Simulation summary

beta-tin in I4_1/amd, +2.4% biaxial strain in the (001) plane by GGA-PBEsol → electron-phonon resistivity at 300 K 10.6 μΩ·cm [measured: unstrained Sn (I41/amd): resistivity 12 μΩ cm (293 K)]
TaN in P-62m by r2SCAN meta-GGA → electron-phonon resistivity at 300 K 11.2 μΩ·cm [measured: resistivity 128 μΩ cm (ε)]
AuCu3-type Pt3Y by r2SCAN meta-GGA → electron-phonon resistivity at 300 K 13.9 μΩ·cm
ordered Ta0.5Nb0.5 in Pm-3m, on the lattice of TaMo by r2SCAN meta-GGA → electron-phonon resistivity at 300 K 12.3 μΩ·cm [measured: unstrained Ta0.5Nb0.5 (alloy, Im-3m): resistivity 16.66 μΩ cm (300 K, drawn wire)]
titanium diantimonide in I4/mcm, +0.5% biaxial strain in the (001) plane by GGA-PBEsol (remark: doubtful) → electron-phonon resistivity at 300 K 46.2 μΩ·cm
molybdenum in Im-3m, +3% shear strain between [001] and [110] by r2SCAN meta-GGA → electron-phonon resistivity at 300 K 5.4 μΩ·cm [measured: unstrained Mo (Im-3m): resistivity 5.2 μΩ cm (bulk)]
rock-salt TiN in Fm-3m, -2% uniaxial strain along [111] by GGA-PBEsol → electron-phonon resistivity at 300 K 13.6 μΩ·cm [measured: unstrained TiN (NaCl type, Fm-3m): resistivity 22 μΩ cm]
rock-salt ZrN in Fm-3m, -1.5% biaxial strain in the (001) plane by GGA-PBEsol → electron-phonon resistivity at 300 K 10.2 μΩ·cm [measured: unstrained ZrN (rock-salt, Fm-3m): resistivity 13.6 μΩ cm (bulk, approximate)]